Simulation summary

| Crystal | Case | Theory | Remark | Result |
|---|---|---|---|---|
| bare TiN(100) surface | surface Ti atom (bonded to H and 5 N, and to Si of the adsorbate; 0.1 Å below the adsorbate-free surface's top heavy atom) beside the adsorbed product of the step SiH4 → SiH3* + H*, coverage 0.86 × 10¹⁴ cm⁻² | r²SCAN+rVV10 | the program warned about the relaxation's electronic state; the product may have lower forms | bond distance R(Ti–H) 2.04 Å; d_min(Ti–N) 2.07 Å; longest Ti–N bond length 2.13 Å; bond length between surface Ti and adsorbate Si 3.02 Å |
| bare C54-TiSi2(001) | surface Ti atom (bonded to H and 8 Si, and to Si of the adsorbate; level with the adsorbate-free surface's top heavy atom; one of 2 alike) beside intact adsorbed SiH3, coverage 0.64 per nm² | r²SCAN+rVV10 | the thin slab distorts; the surface is metastable, as it has a lower form | bond distance R(Ti–H) 1.85 Å; d_min(Ti–Si) 2.55 Å; longest Ti–Si bond length 2.97 Å; bond length between surface Ti and adsorbate Si 2.89 Å |